First-principles data

r2SCAN meta-GGA gives La- and V-codoped o-ZrO2 (Pca2₁), La at 9.38% and V at 9.38% of the cation sublattice (zero stress, one Zr26La3V3O64 special quasirandom structure (SQS)) (remark: not checked against measurements; the polar phase is strongly distorted) a lattice constant a of 5.419 Å, a lattice constant b of 5.099 Å and a lattice constant c of 5.147 Å.

r2SCAN+rVV10 predicts that rock salt Al0.75Sc0.25N with As on 8.33% of the anion sites (stress-free, one quasi-random Al36Sc12N44As4 cell) (remark: not checked against measurements) has a lattice constant a of 4.332 Å.

DFT-LDA gives layered hexagonal (held flat) ZnO with Li on 8.33% of the cation sites and Sc on 8.33% of the cation sites (stress-free, one quasi-random Zn40Li4Sc4O48 cell) (remark: not checked against measurements) a lattice constant a of 3.383 Å and a lattice constant c of 4.409 Å.

HSE06 hybrid DFT predicts that polar orthorhombic (Pca21) HfO2 with Y on 9.38% of the cation sites and V on 9.38% of the cation sites (stress-free, one quasi-random Hf26Y3V3O64 cell) (remark: not checked against measurements; the polar phase is strongly distorted) has a lattice constant a of 5.359 Å, a lattice constant b of 5.032 Å and a lattice constant c of 5.087 Å.

r2SCAN meta-GGA predicts that cubic rocksalt (B1) GaN with beryllium and germanium substituting 8.33% and 8.33% of the cations, respectively (zero stress, one Ga40Be4Ge4N48 special quasirandom structure (SQS)) (remark: not checked against measurements) has a lattice constant a of 4.210 Å.

DFT-LDA predicts that cubic rocksalt (B1) GaN with magnesium and tungsten substituting 12.5% and 4.17% of the cations, respectively (zero stress, one Ga40Mg6W2N48 special quasirandom structure (SQS)) (remark: not checked against measurements) has a lattice constant a of 4.210 Å.

DFT-LDA gives (Mg, Zr) co-doped layered hexagonal Al0.75Sc0.25N with 2.08% Mg and 2.08% Zr on the cation sites, layers held flat (zero stress, one Al34Sc12ZrMgN48 special quasirandom structure (SQS)) (remark: not checked against measurements) a lattice constant a of 3.387 Å and a lattice constant c of 4.228 Å.

DFT (PBEsol) gives zb-AlN:Ca,Ge with Ca on 25% and Ge on 25% of cation sites (zero stress, one Al24Ca12Ge12N48 special quasirandom structure (SQS)) (remark: not checked against measurements) a lattice constant a of 4.599 Å.